Computed values

Compound & Symmetry & System & Functional & Remark & Result \\
\hline
tetragonal CrBr$_{2}$ (chromium(II) bromide) & P4$_{2}$/mnm, #136 & - & PBEsol+U & - & maximum local spin moment 3.596 μB \\
LiNbO3-type MgTiO3 & R3c & Na substituting for Ti, 1 in 8 & WC & - & net spin magnetization integrated over the cell 3 μB; maximum local spin moment 0.642 μB \\
trigonal Y$_{3}$AgIn$_{5}$ & P31m, #157 & neutral In-on-Y antisite (InY), 27-atom supercell, elemental reference states & PBEsol & - & E$_{f}$ 1.96 eV \\
orthorhombic TiPtSi & Pnma, #62 & Zr atom occupying a Ti lattice site (ZrTi), substitution level 1/8 & GAM & - & substitution energy -0.40 eV \\
tetragonal Rb$_{2}$CrH$_{5}$ & P4/mmm, #123 & - & PBEsol+DMFT & not the ground state & largest long-lived d-shell local moment in the paramagnetic state 3.350 μB; maximum short-time (τ = 0) d-shell moment 3.522 μB \\
RbK₂I₃ & P3̄m1 & neutral point defect Va_I (next to 3 K and 3 Rb), 24-site supercell, all Δμ = 0 relative to the elemental phases & r2SCAN+D3(BJ)-ATM & - & E$_{f}$ 4.23 eV \\
monoclinic Ca$_{2}$Pd$_{2}$Ga & C2/c, #15 & (100)-oriented surface, thickness t = 4.8 Å & PBEsol & doubtful & density of states within about 0.2 eV of the Fermi energy 0.567 states/eV per atom \\
orthorhombic YMoN$_{3}$ & Pmc2$_{1}$, #26 & - & HSE06 & - & ΔH$_{f}$ -0.91 eV per atom \\
rhombohedral Sc$_{4}$PdNi$_{3}$ & R$\bar{3}$m, #166 & (10$\bar{1}$0)-oriented surface, thickness t = 6.5 Å & r2SCAN+rVV10 & - & work function 3.43 eV \\
orthorhombic Fe$_{2}$CoNi & Pmmm, #47 & (110)-oriented surface, thickness t = 4.0 Å & r2SCAN & doubtful: it includes the strain energy of another functional's geometry & surface energy 2.11 J m⁻² \\
Mg2WRh3 & P4/mmm & neutral W-on-Mg antisite, 24-atom cell & optB86b-vdW & - & density of states within about 0.4 eV of the Fermi energy 0.534 states/eV per atom \\
YPd6Ga4 & P-6m2 & - & vdW-DF3-opt1 & - & density of states within about 0.4 eV of the Fermi energy 0.409 states/eV per atom \\
orthorhombic Sc$_{7}$AlN$_{8}$ & Pmmm, #47 & neutral N vacancy (VN) (site 3 of 4), 32-atom supercell, elemental reference states & MACE-MPA-0 (machine-learned potential) & - & E$_{f}$ 3.52 eV \\
SnBi3AsS7 & Cm & - & PET-MAD-S 1.6 (machine-learned potential) & - & cell volume per atom 26.0 Å³/atom \\
tetragonal Sc$_{2}$AgSi$_{2}$ & P4/mbm, #127 & - & r2SCAN & - & density of states within about 0.4 eV of the Fermi energy 0.444 states/eV per atom \\
1T-TiSe2 & P-3m1 & - & LAK & - & density of states within about 0.4 eV of the Fermi energy 0.247 states/eV per atom \\